Computed values

At the transition-state theory on r²SCAN+rVV10 level, the reaction O-H* + InMe3 → O-InMe2* + CH4 (first ligand exchange) on α-quartz SiO2(0001) with 9.7 geminal silanols per nm² (1.44 nm² slab cell) (remark: this method missed its lab check on barriers) shows a log₁₀ of the first-order rate constant for reaction from the adsorbed state, in s⁻¹, at 300 °C of 8.4 and a log₁₀ of the first-order rate constant for reaction from the adsorbed state, in s⁻¹, at 400 °C of 9.0.